Hf(NH)I4* → HfI4* + NH* on Hf/N-terminated HfN(100)
functional: rev-vdW-DF2
remark: the saddle has no imaginary mode on a rigid slab
hafnium-nitrogen distance in the activated complex (bond being broken): 3.14 angstrom
net QTAIM charge on the adsorbate in the transition state: -1.68 e
change in forward activation energy on including zero-point energy: -0.02 eV